Formula  System  Functional  Remark  Quadrupole coupling C_Q of ⁷¹Ga [MHz]  Field-gradient asymmetry η
amorphous InGaZnO4 of low density (5.53 g/cm³)  Ga atom (neighbours O at 1.80, 1.82 and 1.84 Å; H at 1.63 Å; nearest metal Zn at 2.93 Å; 1.58 Å from the defect) at an O vacancy holding one H (charge -1; as H on metal; the missing O was bonded to 1 In and 2 Ga; nearest metals Ga at 1.6 Å, In at 2.1 Å, Ga at 2.5 Å, Zn at 3.4 Å and In at 3.5 Å)  LAK on r2SCAN geometries  such values missed their lab check; a learned potential made the glass; metals trap two of the electrons, and in HSE06 such forms are almost never as stable as charge +1; includes a lasting rearrangement of the glass  -15.5  0.83